With PBE0-D3(BJ), we obtain for the gas-phase reaction Zr(CH2SiMe3)(NMe2)3 → Zr(NMe2)3 + CH2SiMe3 a Zr-C distance to the leaving ligand in the reactant of 2.268 Å, a total Wiberg-Mayer bond order to the leaving ligand of 0.74, a relaxed force constant of the bond that breaks of 156 N/m, a Bader charge on the leaving ligand in the reactant of -0.62 e and an electronic dissociation energy to unrelaxed fragments of 377 kJ/mol.

Calculations on an In atom (bonded to 4 O; 3.99 Å from the defect) at interstitial H (charge -1; as H on metal; nearest metals Zn at 1.7 Å, In at 2.1 Å, Zn at 2.9 Å, In at 2.9 Å and Ga at 3.3 Å) in low-density amorphous InGaZnO4 (4.75 g/cm³) with LAK on r2SCAN geometries (remark: such values missed their lab check, which had only other elements; a learned potential made the glass; usually not the lowest form at this charge; the sign means little, as η is near 1) yield a quadrupole coupling C_Q of ¹¹⁵In of 133 MHz.

Calculations on MoF6 adsorbed on methylated amorphous SiO2 with 2.8 Si-CH3/nm² and 1.4 OH/nm² (model of SiOCH) (1.45 nm² surface unit cell, gas-phase pressure of 10 Pa) with transition-state theory on ωB97M-V//r2SCAN+rVV10 (remark: not checked against measurements; one patch of a glass that a learned potential made; the slab may have a lower form) yield a log10 of the equilibrium fractional coverage by the intact molecule, ignoring reactions (250 °C) of -7.6.

With HSE06 ΔSCF on r2SCAN+rVV10 geometries, we obtain for a Zn atom (bonded to 2 C, and to O and Al of the surface) of intact adsorbed ZnEt2 on bare, unpassivated (0001) surface of the α polymorph of Al2O3 (adsorbed at a surface density of 0.73 × 10¹⁴ per cm²) (remark: not checked against measurements; at best metastable, as a reacted form is lower) a core-level Zn 2p3/2 binding-energy shift (relative to Zn bonded to 2 C in gaseous ZnEt2) of -0.62 eV.

Calculations on the intermediate in the aqueous cleavage of the Si-H bond of Si-H on the dimer of a nine-atom cage cut from Si(100) and capped with H (a cluster model of silicon) by water (3 further explicit waters, in pure water, associative path; at this point: adduct) with ωB97M-V/SMD//B3LYP-D4 yield a Si-H Wiberg bond order (bond to the leaving group) of 0.89, an intrinsic atomic orbital charge on the central Si of 0.39 e, an intrinsic atomic orbital charge on the leaving H of -0.15 e and a Si-O Wiberg bond order (new bond) of 0.36.

Calculations on the reaction HfCp(NMe2)3 → Hf(C5H5)(NMe2)2* + NMe2* (HfCp(NMe2)3 = (cyclopentadienyl)tris(dimethylamido)hafnium) at a full inhibitor layer of HCOOH (bound by HCOOH → CHO2* + ½ H2; 6.7 per nm²) on bare Cu(111) (1.48 nm² cell, gas at 10 Pa) with transition-state theory on rev-vdW-DF2//r2SCAN+rVV10 (remark: not checked against measurements; a lower path may exist; a surface atom is drawn up, over an unknown barrier; from a constrained structure, not a true saddle; the final products' energy is unknown; the inhibitors move aside, over an unknown barrier; with estimated vibrations) yield a log10 of the net rate per site in s⁻¹, ignoring competing reactions (150 °C) of -20.8, a log10 of the net rate per site in s⁻¹, ignoring competing reactions (250 °C) of -17.9 and a log10 of the net rate per site in s⁻¹, ignoring competing reactions (350 °C) of -15.9.

Calculations on RuO4 adsorbed on a full inhibitor layer of N,N-dimethylaniline (bound by PhNMe2 → C8H10N* + ½ H2; 1.9 per nm²) on bare (0001) face of ruthenium (slab cell with a surface area of 1.57 nm²) with optB88-vdW//r2SCAN+rVV10 (remark: not checked against measurements; its electronic state is in doubt) yield a molecular adsorption energy (negative if bound) of -2.31 eV.

Calculations on an O self-interstitial adjacent to H in an interstitial position (O_i–H_i) in monoclinic ZrO2 (P21/c, No. 14) (lowest-energy structure taken separately for each charge) with HSE06 (remark: not checked against measurements) yield a transition level above valence band (+1/-1) of 2.10 eV, a pressure coefficient of the transition level's height above the valence band (+1/-1) of 1 meV/GPa and a pressure coefficient of the transition level's depth below the conduction band (+1/-1) of -4 meV/GPa.

With HSE06-D3(BJ)//r2SCAN+rVV10, we obtain for the reaction SiH3* → SiH2* + H* (decomposition of an adsorbed fragment; the group's H moves to a surface Si atom that is three or more bonds from its site, and its Si atom bonds to a surface Si atom that is two bonds from its site) at the two atoms of one dimer (Si-SiH3 and Si-H) on otherwise clean Si(001) surface in its 2×1 reconstruction under −3.0% in-plane strain (lateral cell area of 2.22 nm²) (remark: not checked against measurements) a reaction energy (to the product, at the best site found) of -0.92 eV.

Calculations on the reaction HfCl4 → HfCl3* + Cl* at a full inhibitor layer of bis(dimethylamino)dimethylsilane (bound by SiMe2(NMe2)2 → SiC6H17N2* + ½ H2; 1.2 per nm²), less one molecule per cell, on bare (111) face of platinum (slab cell with a surface area of 1.67 nm²) with optB88-vdW//r2SCAN+rVV10 (remark: not checked against measurements) yield a reaction energy (from the separated reactants to the adsorbed products) of -1.84 eV.

With r2SCAN+rVV10, we obtain for atomic bromine adsorbed on the clean (110) facet of Mo (adsorbate surface density 0.89 × 10¹⁸ m⁻²) a deformation energy of the surface of 0.08 eV, an interaction energy of the deformed adsorbate and surface of -4.32 eV, a nonlocal dispersion term of the adsorption energy of -0.22 eV, a zero-point energy change on adsorption of 0.02 eV and a highest harmonic wavenumber of the adsorbate of 217 cm-1.

Calculations on the decomposition of chemisorbed or physisorbed CH3C to surface-bound CH2C and H on Ni/Si-terminated NiSi(111) with r2SCAN+rVV10//rev-vdW-DF2 (remark: not checked against measurements) yield a reaction energy (each species adsorbed separately) of -0.45 eV.

Calculations on adsorbed NH on the Ni-terminated (100) surface of δ-Ni2Si (axis setting b < a < c) (lateral cell area: 1.05 nm²) with optB88-vdW//rev-vdW-DF2 (remark: not checked against measurements) yield a mean formation energy per adsorbate (1.0 per nm², against NH3(g) and H2(g)) of 0.05 eV, a mean formation energy per adsorbate (3.8 per nm², against NH3(g) and H2(g)) of 0.14 eV, a mean formation energy per adsorbate (5.7 per nm², against NH3(g) and H2(g)) of 0.18 eV and a mean formation energy per adsorbate (7.6 per nm², against NH3(g) and H2(g)) of 0.23 eV.

Calculations on the reaction CH2SiH3(g) → SiH2CH2(g) + H(g) (parent molecule: silylmethyl radical) with B2GP-PLYP-D3(BJ)//ωB97X-D3(BJ) (remark: not checked against measurements) yield a bond dissociation energy at 0 K of 2.36 eV.

With transition-state theory on rev-vdW-DF2//r2SCAN+rVV10, we obtain for the reaction [CH3O3S]* + HfCl4 → Cl* + [CH3O3S]HfCl3 at a full inhibitor layer of methanesulfonic acid (bound by MeSO3H + NH2* → CH3SO3* + NH3; 3.4 per nm²) on a-Si3N4 with an areal density of 4.3 per nm² for NH2 and 4.3 per nm² for NH (1.16 nm² surface unit cell, gas-phase pressure of 10 Pa) (remark: not checked against measurements; from a constrained structure, not a true saddle; its edge-sharing tetrahedra may be unusually reactive; one patch of a glass that a learned potential made; the slab has a lower form; with estimated vibrations) a log10 of the net rate per site in s⁻¹, ignoring competing reactions (150 °C) of -10.3, a log10 of the net rate per site in s⁻¹, ignoring competing reactions (250 °C) of -8.3 and a log10 of the net rate per site in s⁻¹, ignoring competing reactions (350 °C) of -7.0.

With rev-vdW-DF2, we obtain for SiClN(CH3)2 adsorbed on Si-terminated tetragonal MoSi2(112) a shortest bond from adsorbate N to surface Si of 1.98 Å, a shortest bond from adsorbate Si to surface Si of 2.30 Å, a shortest bond from adsorbate Si to surface Mo of 2.44 Å, a C-N bond length within the adsorbate of 1.49 Å, a N-Si bond length within the adsorbate of 1.87 Å and a Si-Cl bond length within the adsorbate of 2.10 Å.

With r2SCAN + Boltzmann transport with a constant mean free path, we obtain for CaAgBi (P63/mmc) (r2SCAN structure) (remark: this method missed its lab check; without dispersion, so weakly bound layers or chains may lie too far apart; its Fermi surface is small, so slight doping could change this greatly; the mean Hall coefficient's sign depends on the scattering that is assumed; so anisotropic that a polycrystal's value can lie far from the mean) an ordinary weak-field Hall coefficient at 295 K (negative if electron-like) (field along a) of -339 ×10⁻¹⁰ m³/C, an ordinary weak-field Hall coefficient at 295 K (negative if electron-like) (field along c) of -211 ×10⁻¹⁰ m³/C and an ordinary weak-field Hall coefficient at 295 K (negative if electron-like) (averaged over directions) of -297 ×10⁻¹⁰ m³/C.

Calculations on the gas-phase reaction CH3CHCHN(CH3)CH3 → CH3N(CH3)CHCHCH2 + H with a collision-limit estimate on ωB97M(2)//PBE0-D3(BJ) with Lindemann falloff (remark: not checked against measurements) yield a log10 of an upper bound on the rate constant in s⁻¹ (300 °C, in 100 Pa of N2) of -15.6.

Calculations on atomic F adsorbed on a free monolayer of WSe2 (coverage 0.66 per nm²) with ωB97M-V//r2SCAN+rVV10 (remark: not checked against measurements) yield an adsorption energy (negative if bound) of -1.15 eV and an adsorption energy (against half a free F2 molecule) of -0.33 eV.

Calculations on the reaction C4H7O2* + H* → C3H8 + CO2* at a full inhibitor layer of butanoic acid (bound by nPrCOOH + OH* → C4H7O2* + H2O; 5.0 per nm²) on amorphous HfO2 surface with an OH density of 6.7 nm⁻² (slab cell with a surface area of 1.19 nm²) with r2SCAN+rVV10 (remark: one patch of a glass that a learned potential made) yield a H-C distance at the transition state (a bond that the reaction forms) of 1.24 Å, a C-C distance at the transition state (a bond that the reaction breaks) of 1.95 Å, a O-H distance at the transition state (a bond that the reaction breaks) of 1.52 Å and a lower bound on the transition state's imaginary frequency of 772 cm-1.

Calculations on an In atom (with a share of the trapped electrons; neighbours O at 2.17, 2.18, 2.23, 2.27 and 2.60 Å; nearest metal Ga at 2.61 Å; 3.3 Å from the defect) at interstitial H (charge -1; as a hydroxyl; nearest metals Ga at 2.3 Å, In at 2.6 Å, In at 2.7 Å, Ga at 2.7 Å and In at 2.9 Å) in amorphous In-Ga-Zn-O (In:Ga:Zn = 2:2:1) with r2SCAN (remark: not checked against measurements; a learned potential made the glass; the structure isn't a minimum in HSE06; metals trap two of the electrons, and in HSE06 such forms are almost never as stable as charge +1; without the cell's charged background, about 0.2 eV higher per unit of positive charge; with the core hole its sign may differ) yield an initial-state In 1s binding-energy shift (relative to its element's mean in the defect-free film) of -0.06 eV and an initial-state In 1s binding-energy shift (relative to the same atom without the defect) of 0.30 eV.

With ωB97X-D3(BJ), we obtain for gaseous WCl4Br⁻ (triplet, anion of: bromotetrachlorotungsten) a zero-point energy of 0.156 eV, a lowest harmonic wavenumber of 72 cm-1 and a highest harmonic wavenumber of 394 cm-1.

Calculations on a neutral N atom interacting with a neutral Tc atom in vacuum (lowest-lying state found, classical elastic scattering, repulsive part of the interaction, vs. relative kinetic energy) with scalar-relativistic PBE0 (remark: not checked against measurements) yield a momentum-transfer cross section (at 100 eV) of 2.38 Å², a momentum-transfer cross section (at 300 eV) of 1.50 Å², a momentum-transfer cross section (at 1000 eV) of 0.744 Å² and a momentum-transfer cross section (at 3000 eV) of 0.332 Å².

Calculations on W(OH)3(H2O)3⁺ (aq) (distorted octahedral, triplet) with ωB97M-V/SMD//B3LYP-D4 with no outer waters yield a HOMO energy of -7.884 eV, a LUMO energy (may be a diffuse state) of 0.485 eV, a continuum solvation energy of -366.8 kJ/mol and a dipole moment (about the center of mass) of 7.73 D.

With scalar-relativistic LDA, we obtain for a neutral S atom interacting with a neutral Ag atom in vacuum (most stable electronic state found, E = 0 for the dissociated atoms) (remark: not checked against measurements) an interaction energy (0.25 Å apart) of 8035.4 eV, an interaction energy (0.3 Å apart) of 5337.5 eV, an interaction energy (0.35 Å apart) of 3700.8 eV, an interaction energy (0.4 Å apart) of 2586.2 eV, an interaction energy (0.45 Å apart) of 1852.9 eV and an interaction energy (0.5 Å apart) of 1363.6 eV.

Calculations on the initial uptake of tricarbonyl(cycloheptatriene)molybdenum after the inhibitor butylphosphonic acid (100 Pa; a layer with a one-molecule gap in each cell wherever it stays) on clean Mo(110) vs. amorphous SiO2 with 4.1 OH/nm² (gas-phase precursor at a pressure of 10 Pa) with transition-state theory on optB88-vdW//r2SCAN+rVV10 (no better than guessing on published processes) (remark: r2SCAN+rVV10 missed its lab check on sticking probabilities; first steps on ideal surfaces, not a film's selectivity; one patch of a glass that a learned potential made; the slab has a lower form; this approach missed its lab check on selectivity; uptake on Mo(110) may be too low; uptake on SiO2 may be too high) yield a log10 of the uptake rate on Mo(110) over that on SiO2 (150 °C) of -47.2 and a log10 of the uptake rate on Mo(110) over that on SiO2 (250 °C) of -38.9.

Calculations on tetrakis(dimethylamido)zirconium adsorbed on a full inhibitor layer of butanethiol (bound by BuSH → C4H9* + S* + ½ H2; 2.7 per nm²), less one molecule per cell, on bare (110) face of tungsten (slab cell with a surface area of 1.48 nm²) with optB88-vdW//r2SCAN+rVV10 (remark: not checked against measurements; its electronic state is in doubt) yield a molecular adsorption energy (negative if bound) of -1.26 eV.

With PBEsol on HSE06 geometries, we obtain for H in an interstitial position adjacent to a N vacancy (H_i–V_N) in wurtzite AlN (defect charge +1, electron spin 1/2, point symmetry ~C1) (remark: this charge is never the stable one) a net spin on all the Al atoms of 0.55 electrons, a net spin on all the H atoms of 0.19 electrons and a net spin on all the N atoms of 0.26 electrons.

Calculations on SiH2Cl2 adsorbed on Si-terminated PtSi(011) (axes b < a < c) with rev-vdW-DF2 yield a Cl-Si bond length within the adsorbate of 2.06 Å and a longest Si-H bond length within the adsorbate of 1.49 Å.

Calculations on the gas-phase reaction Mo(NtBu)2(OiPr)2 → Mo(NtBu)2(OiPr) + OiPr with ωB97M-V//PBE0-D3(BJ) (remark: not checked against measurements) yield a bond dissociation enthalpy at 298 K of 379.9 kJ/mol, a Gibbs energy of reaction at 298 K and 1 bar of 317 kJ/mol, a Gibbs energy of reaction at 500 K and 1 bar of 271 kJ/mol and a Gibbs energy of reaction at 700 K and 1 bar of 226 kJ/mol.

Calculations on the initial uptake of tetrakis(ethylmethylamido)hafnium after the inhibitor 3-hexyne (100 Pa; a full layer wherever it stays) on W(110) (bare) against a-Si3N4 terminated by NH2 at 4.3 per nm² and NH at 4.3 per nm² (gas-phase precursor at a pressure of 10 Pa) with transition-state theory on optB88-vdW//r2SCAN+rVV10 (no better than guessing on published processes) (remark: r2SCAN+rVV10 missed its lab check on sticking probabilities; first steps on ideal surfaces, not a film's selectivity; one patch of a glass that a learned potential made; the slab has a lower form; this approach missed its lab check on selectivity; uptake on W(110) is rough) yield a log10 of the uptake rate on W(110) over that on Si3N4 (150 °C) of -23.6, a log10 of the uptake rate on W(110) over that on Si3N4 (250 °C) of -21.0 and a log10 of the uptake rate on W(110) over that on Si3N4 (350 °C) of -18.2.

Calculations on an O atom (bonded to H and C, and to Si of the surface) of intact adsorbed iPrOH on Si-terminated bare CoSi2(111) surface (outermost trilayer Si-Co-Si) (adsorbed at a surface density of 0.91 × 10¹⁴ per cm²) with r2SCAN on r2SCAN+rVV10 geometries yield a Bader charge of O (ground state) of -1.32 e, a Bader charge of O (with the core hole, counting its charge) of -0.90 e and an adsorbate's gain of Bader electrons with the core hole (which overstates the charge transfer) of 0.38.